First-principles data

LuCuNBr (#156) by PET-OMat-S (machine-learned potential) => formation energy from the elements -1.01 eV per atom